PBEsol run on LuH₂O₂Cl (010) surface in P2₁/m, monoclinic, 6.9 Å film finished: ionization potential = 7.13 eV